Computed values

one Li atom on free-standing pristine monolayer h-BN, at 2% biaxial tension by RPBE on r2SCAN+rVV10 geometries (remark: not checked against measurements) -> barrier to cross the sheet from its landing position 6.22 eV
lone Li atom on free-standing graphene with a V3 trivacancy by rev-vdW-DF2 on r2SCAN+rVV10 geometries (remark: not checked against measurements; leaving the opening costs more) -> barrier to cross the sheet from its landing position 0.38 eV
lone tungsten atom on a free-standing one-layer 1H-MoSe$_{2}$ membrane with one vacant Se column (two Se atoms missing) by RPBE on r2SCAN+rVV10 geometries (remark: not checked against measurements; leaving the opening costs more) -> barrier to cross the sheet from its landing position 2.49 eV
single Ni atom on suspended single-layer 1T-PtS$_{2}$ with one V_S in the top face by r2SCAN+rVV10 (remark: not checked against measurements; assumes that the spin changes freely) -> activation energy for passing through the sheet from above, starting from the landing site 2.33 eV, penetration barrier from below, relative to the landing site 1.30 eV